DFT results

Within HSEsol, Mg4Zn12Te15Se [Cm] is found to have a calculated Eg^SOC of 2.01 eV, a density ρ of 5.18 g/cm^3 and an energy relative to competing phases of 23 meV per atom.